Calculated properties

hydrogen interstitial (H_i) in amorphous SnO₂, simulation cell of 156 atoms, sample ID 5, Fermi level at the conduction band bottom, energies vs. ½H₂ by DD-PBE0 (remark: a learned potential made the glass; not checked against measurements) -> site-minimum formation energy, charge +1 -1.35 eV, defect formation energy at the lowest-energy site (q = -1, only the hydride counted for q = -1) 0.64 eV, E_form at the most stable site (OH beside 2 trapped e⁻, q = -1) -0.64 eV
bare (1̄11)-oriented monoclinic ZrO₂ surface, ordered monolayer of the thiol C6HF5S (R-SH → RS* + H*, R = pentafluorophenyl, H* on a surface anion), Γ = 3.38 molecules nm⁻², 3/cell by BEEF-vdW on rev-vdW-DF2 geometries (remark: this kind of calculation missed its lab check; such changes were mostly too negative) -> surface-dipole contribution to the work function change on coating (vacuum-level step, no band bending) 1.06 eV
c-BN, (V(B)–Hᵢ) defect complex, charge +1, spin 3/2, about C3v symmetry, nucleus: B with 4 N at 1.53 to 1.57 Å, 1.53 Å from the atom with the most spin, mean of 3 alike by DD-PBE0 on HSE06 geometries (remark: a state with opposed spins is lower; not HSE06's ground state) -> isotropic ¹¹B hyperfine coupling constant -7.29 MHz, ¹¹B anisotropic hyperfine constant b (A∥ = a + 2b) 1.08 MHz, e²qQ/h for ¹¹B 0.36 MHz, site spin magnetisation (Voronoi-cell integration) -0.004 electrons
clean (0001) surface of ruthenium, band of the antisymmetric N-C stretch of CH3 bonded to N (mixed with the rock of CH3 bonded to N; one mode per cell) at the reacting site before the step SiMe3* → SiMe2* + Me* (earlier: SiMe3(NMe2) dissociates at its bond to NMe2), simulation cell of 1.0 nm² by rev-vdW-DF2 -> avg. bond length (stretching bonds) 1.467 Å
W(100) slab (space group Im3̄m), assuming the surface does not reconstruct by r2SCAN+rVV10 on rescaled PBEsol geometries (remark: not checked against measurements) -> E_surf 4.75 J m⁻²; vs experimental value: W (bcc, Im-3m): mean surface energy = 2.8 J/m²
lone Zn adatom at a step of Cu(100) whose edge runs along a close-packed row by transition-state theory on r2SCAN+rVV10 (remark: this method missed its lab check on barriers) -> hop-over (roll-over) step-descent rate per path at 25 °C 18000 s⁻¹, hop-over (roll-over) step-descent rate per path at 100 °C 900000 s⁻¹, hop-over (roll-over) step-descent rate per path at 250 °C 7.7e+07 s⁻¹, hop-over (roll-over) step-descent rate per path at 400 °C 9e+08 s⁻¹
BCl₃ adsorbed on AlN(101̄0), with one F on each top Al and one H on each top N, coverage 1.08 per nm², reacted: split into BFCl2 (with F from the surface, unbound) and Cl (on Al), 1 B-Cl bond opened by ωB97M-V//r2SCAN+rVV10 (remark: not checked against measurements; other products may be lower) -> ΔE_ads, reactive, from the gas phase (exothermic < 0) -0.88 eV
titanium silicide TiSi (space group Pnma), point defect Cr(Ti) by RPBE on r2SCAN geometries -> μ(Cr) 1.88 μB
diamond cubic Si, (Au(Si)–S(Si)) defect complex, total magnetic moment 1 μB for q = 0 and 0 μB for q = -1 by HISS + one-dimensional multiphonon theory with HSE06 coupling (remark: such values missed their lab check badly, and real capture can be far faster) -> electron capture cross section by direct multiphonon emission at room temperature for the defect in charge state 0 2.5e-15 cm²
the gas-phase insertion RuCl2(CO)3 + SiCl2 → Ru(SiCl3)Cl(CO)3 by transition-state theory with Eckart tunneling on PBE0-D3(BJ)//ωB97X-D3(BJ) (ωB97X-V for some structures) (remark: the same calculation in ωB97M-V missed its lab check on rates; in ωB97M-V at 300 °C it's limited by collisions, so only an upper bound; overstated, as the saddle lies below the reactants; may be far slower at low pressure) -> decadic logarithm of the reaction rate constant in cm³ per molecule per second at 100 °C in the high-pressure limit -9.6, decadic logarithm of the reaction rate constant in cm³ per molecule per second at 200 °C in the high-pressure limit -9.5, decadic logarithm of the reaction rate constant in cm³ per molecule per second at 300 °C in the high-pressure limit -9.5, decadic logarithm of the reaction rate constant in cm³ per molecule per second at 400 °C in the high-pressure limit -9.5
non-crystalline InGaZnO₄ formed by cooling at 3 kelvin per picosecond, Ga atom (with a share of the trapped electrons; neighbours O at 1.93, 2.03, 2.03 and 2.07 Å; nearest metal Ga at 2.60 Å; 1.21 Å from the defect) at an O vacancy with one H 3.7 Å away (charge -1; as H on metal; the missing O was bonded to 1 In, 1 Ga and 2 Zn; the metals nearest to the vacant site are Ga at 1.2 Å, Ga at 1.7 Å, Ga at 2.8 Å, Zn at 3.0 Å and In at 3.3 Å) by LAK ΔSCF on r2SCAN geometries (remark: not checked against measurements; a learned potential made the glass; it may ionize in a larger cell; metals trap two of the electrons, and in HSE06 such forms are almost never as stable as charge +1; without the cell's charged background, about 0.2 eV higher per unit of positive charge) -> Ga 2p core-level shift (CLS) from the mean Ga binding energy in the pristine film -0.49 eV
Hf at the Σ17 (530)[001] symmetric tilt boundary in bcc Mo, Γ = 1/0.87 atoms/nm² by r²SCAN (remark: not checked against measurements) -> segregation energy to the free surface, referenced to a substitutional solute in bulk Mo, without solute migration to another surface site after cleavage (negative favours segregation) -0.52 eV
non-crystalline Hf₂Si₂O₅N₂, reaction Si-O + HCl → Si-Cl + H-O of one molecule with one Si-O bond, one bond chosen as representative, 1.67 Å long, coordination 2 O + 2 N at the attacked Si and 2 Si at the leaving O, angle at that O 129° by r2SCAN+rVV10 (remark: a learned potential made the glass; other bonds change too; the highest of 2 saddles; rough, as the saddle's unstable mode wasn't resolved) -> ZPE correction to the barrier measured from the separated reactants (free gas and empty glass) 0.12 eV
ordered Hf₀.₅Zr₀.₅O₂ (space group Pc), (La(Zr)–V(O)) defect complex, O site, CN = 1 Hf + 2 Zr, ⟨d⟩ = 2.11 Å, M = 1 μB (q = 0) and 0 μB (q = -1) by HSE -> ΔQ in the one-dimensional configuration coordinate diagram (0/-1) 2.13 amu^½ Å, peak atomic displacement for the 0/-1 charge-state pair 0.13 Å
solid Al2(tBu)4(CH5N2)2 (CH5N2 has SMILES CN[NH-]), hypothetical P21/c molecular crystal with 4 formula units in the primitive cell, packing taken from the Ga analog by rev-vdW-DF2 -> mean distance between bonded aluminum and carbon atoms 2.025 Å, mean distance between bonded aluminum and nitrogen atoms 1.997 Å, minimum intermolecular H–H distance 2.01 Å, min. intermol. C-H dist. 2.82 Å, min. intermol. N-H dist. 2.77 Å
Sn(NMe2)4 adsorbed on bare rutile TiO2(110), non-dissociative adsorption, θ = 0.87 nm⁻² by r2SCAN+rVV10 (remark: not checked against measurements; depends on the slab's thickness; at best metastable, as a reacted form is lower in r2SCAN+rVV10) -> adsorbate binding energy Eb (more negative = stronger binding) -2.13 eV